{"formula": "La3YZr4O14", "sg": "R-3m", "xc": "LAK", "remark": "doubtful: it includes the strain energy of another functional's geometry", "energy of mixing from La2Zr2O7 and Y2Zr2O7 in the Fd-3m structure [meV/atom]": 2.549}